Computed values

Fe<sub>2</sub>PtNi [Cmmm, orthorhombic] by SevenNet-0 (machine-learned potential) => modulus of rigidity (Hill average) 58.23 GPa, Hill Young's modulus E<sub>H</sub> 148.8 GPa, Poisson's ratio (Hill) 0.278, polycrystalline longitudinal sound velocity 3.960 km s⁻¹, polycrystalline shear wave velocity 2.197 km s⁻¹, elastic-constant Debye temperature T<sub>D</sub> 313.3 K